Calculated properties

Formula	Symmetry	System	Functional	Remark	Result
Bi3Te2Se	P3m1, no. 156	-1.6% biaxial strain in the (0001) plane	PBE+D3(BJ)	-	E_strained − E_unstrained 3.566 meV per atom; ⟨σ∥⟩ (tension positive) -1.125 GPa
Ge3Si	Cm	+1.5% biaxial strain in the (001) plane	Tersoff (force field)	-	E_strained − E_unstrained 5.029 meV per atom; ⟨σ∥⟩ (tension positive) 2.407 GPa
antimony telluride	R-3m, no. 166	+2% biaxial strain in the (0001) plane	SevenNet-0+D3(BJ) (machine-learned potential)	-	E_strained − E_unstrained 3.281 meV per atom; ⟨σ∥⟩ (tension positive) 0.785 GPa
Cd2MgSe3	P3m1, no. 156	+4.5% uniaxial strain along [1-100], other dimensions held	DFT (PBE)	doubtful: it includes the strain energy of another functional's geometry	E_strained − E_unstrained -7.224 meV per atom
Pb2SSe	P4/mmm, no. 123	+2% uniaxial strain along [001], other dimensions held	MACE-MPA-0 (machine-learned potential)	-	E_strained − E_unstrained 3.486 meV per atom; stress along the uniaxial loading direction (positive for tension) 1.853 GPa
Tl5RbCl5Br	Pmmm, no. 47	-2.4% biaxial strain in the (001) plane, other dimensions held	PET-OMat-S (machine-learned potential)	-	E_strained − E_unstrained 5.287 meV per atom; ⟨σ∥⟩ (tension positive) -1.053 GPa
Ta3NbO10	Pmm2, no. 25	+1% biaxial strain in the (100) plane	PET-OMAD-S (machine-learned potential)	-	E_strained − E_unstrained 3.762 meV per atom; ⟨σ∥⟩ (tension positive) 4.701 GPa
Ti5Nb	Pmm2	-3% biaxial strain in the (001) plane, other dimensions held	DFT (PBEsol)	doubtful	E_strained − E_unstrained 34.34 meV per atom
La2SSe2	P-6m2, no. 187	+2.4% biaxial strain in the (10-10) plane	DFT (r2SCAN)	-	E_strained − E_unstrained 7.978 meV per atom; ⟨σ∥⟩ (tension positive) 1.483 GPa
Pd4Se3S5	R3, no. 146	+1% biaxial strain in the (10-10) plane	PET-OMat-S (machine-learned potential)	-	E_strained − E_unstrained 0.824 meV per atom; ⟨σ∥⟩ (tension positive) 0.771 GPa
Ruddlesden-Popper barium orthostannate	-	-3.6% biaxial strain in the (001) plane, other dimensions held	rigid-ion Morse (force field)	-	E_strained − E_unstrained 38.11 meV per atom; ⟨σ∥⟩ (tension positive) -11.54 GPa
SnSi3Ge4	P3m1	+1.2% biaxial strain in the (0001) plane	DFT (PBE)	-	E_strained − E_unstrained 3.240 meV per atom; ⟨σ∥⟩ (tension positive) 1.839 GPa
Sn4S5SeTe2	Cm	+3% biaxial strain in the (010) plane	DFT (PBEsol)	-	E_strained − E_unstrained 7.761 meV per atom; ⟨σ∥⟩ (tension positive) 1.526 GPa
Ga7AlP3As5	Cm, no. 8	+1.6% biaxial strain in the (001) plane, other dimensions held	DFT (PBEsol)	-	E_strained − E_unstrained 5.365 meV per atom; ⟨σ∥⟩ (tension positive) 2.696 GPa
trigonal tellurium	-	-2.25% uniaxial strain along [11-20]	DFT (r2SCAN)	-	E_strained − E_unstrained 0.825 meV per atom; stress along the uniaxial loading direction (positive for tension) -0.326 GPa
Hf2Ti3N5	C2/m	-2.4% biaxial strain in the (001) plane	DFT (PBEsol)	doubtful	E_strained − E_unstrained 22.71 meV per atom
Fe5CoPtNi	P4/mmm, no. 123	+0.8% uniaxial strain along [010]	MACE-MPA-0 (machine-learned potential)	-	E_strained − E_unstrained 0.212 meV per atom; stress along the uniaxial loading direction (positive for tension) 0.695 GPa
orthorhombic tridymite (silica)	C2221, no. 20	+1.5% uniaxial strain along [010]	DFT (PBEsol)	-	E_strained − E_unstrained 0.566 meV per atom; stress along the uniaxial loading direction (positive for tension) 0.918 GPa
CrTiNbN3	P3m1, no. 156	-2% biaxial strain in the (11-20) plane	PET-OMat-S (machine-learned potential)	-	E_strained − E_unstrained 11.43 meV per atom; ⟨σ∥⟩ (tension positive) -9.822 GPa
Ni3Cu5	P2/m	+1.5% biaxial strain in the (010) plane, other dimensions held	revPBE	-	E_strained − E_unstrained 5.688 meV per atom; ⟨σ∥⟩ (tension positive) 4.754 GPa
K3Au3Sb2	R-3m, no. 166	+1.5% uniaxial strain along [0001], other dimensions held	PET-OMat-S (machine-learned potential)	-	E_strained − E_unstrained 0.800 meV per atom; stress along the uniaxial loading direction (positive for tension) 0.519 GPa
rock-salt yttrium monoselenide	-	+2.4% biaxial strain in the (001) plane	MACE-MPA-0 (machine-learned potential)	-	E_strained − E_unstrained 15.74 meV per atom; ⟨σ∥⟩ (tension positive) 4.056 GPa
Zr2GeSiO8	I-4	-3% uniaxial strain along [100]	PET-OMAD-S (machine-learned potential)	-	E_strained − E_unstrained 7.965 meV per atom; stress along the uniaxial loading direction (positive for tension) -8.445 GPa
FeSi-type cobalt monosilicide	-	-1% uniaxial strain along [001]	DFT (PBEsol)	-	E_strained − E_unstrained 1.137 meV per atom; stress along the uniaxial loading direction (positive for tension) -3.293 GPa
rock-salt sodium chloride	-	+1% uniaxial strain along [001]	PET-MAD-S 1.6 (machine-learned potential)	-	E_strained − E_unstrained 0.369 meV per atom; stress along the uniaxial loading direction (positive for tension) 0.525 GPa
Ti2TaNbRu4	P4/mmm, no. 123	+2.4% biaxial strain in the (001) plane, other dimensions held	PET-MAD-S 1.6 (machine-learned potential)	-	E_strained − E_unstrained 20.28 meV per atom; ⟨σ∥⟩ (tension positive) 8.661 GPa
SnGe	R3m, no. 160	-0.8% biaxial strain in the (0001) plane	GFN1-xTB (tight binding)	-	E_strained − E_unstrained 1.017 meV per atom; ⟨σ∥⟩ (tension positive) -0.760 GPa
Zr5CuPb3	P63/mcm	+0.5% biaxial strain in the (0001) plane	EAM (force field)	doubtful: it relaxed to a cell whose proportions differ from the given one's by over 8%	E_strained − E_unstrained 0.284 meV per atom; ⟨σ∥⟩ (tension positive) 0.337 GPa
GST	Cm, no. 8	-2% biaxial strain in the (001) plane	DFT (PBE)	doubtful	E_strained − E_unstrained 7.217 meV per atom
alpha-lithium nitride	-	+2% biaxial strain in the (0001) plane	DFT (PBE)	-	E_strained − E_unstrained 3.969 meV per atom; ⟨σ∥⟩ (tension positive) 2.747 GPa
hafnium oxide	P42/nmc, no. 137	+0.5% biaxial strain in the (001) plane	DFT (PBEsol)	-	E_strained − E_unstrained 0.918 meV per atom; ⟨σ∥⟩ (tension positive) 3.042 GPa
Sc2InGaO6	R3, no. 146	-0.75% biaxial strain in the (0001) plane	PET-OMat-S (machine-learned potential)	-	E_strained − E_unstrained 1.344 meV per atom; ⟨σ∥⟩ (tension positive) -2.550 GPa